Computed values

## InGaAlP3 (Pm), point defect Si_Ga (site 1 of 2), 1 out of 4
vdW-DF-C09 results
remark: doubtful: it includes the strain energy of another functional's geometry
substitutional energy: 1.24 eV

## ScHf2Rh4Zn (R-3m), point defect Al_Zn, 1 out of 4
PET-OMAD-S (machine-learned potential) results
substitutional energy: -0.69 eV